Computed values

At the GGA-PBE level, the (11-20) surface of In2GaAlP4 in P3m1 (4.0 Å film) shows an electron affinity of 3.7 eV.